Calculated properties

At the DFT (PBE) level, Pb2SnTiO6 (P4/mmm, No. 123) (at 6 GPa) shows a direction-averaged hole mass mh (harmonic mean) of 0.451 m_e. At the DFT (PBEsol) level, K2WAgI6 (Fm-3m, No. 225) shows a ρ of 5.188 g cm⁻³, a mean NN distance of 3.009 angstrom, a lattice parameter a of 11.31 angstrom and a ⟨d⟩ from the I site to its 2 NNs of 2.829 angstrom.